Sr2NiGe3 (Fmmm) / DFT (r2SCAN) / lightness (L*) 70 / CIE a* 0.00 / CIELAB yellow-blue coordinate b* 0.00 / colour coordinate C* (CIELAB) 0.00